Computed values

- Y4PdZn2Al (R-3m): r²SCAN average imaginary part of the interband relative permittivity (800–2500 nm) 26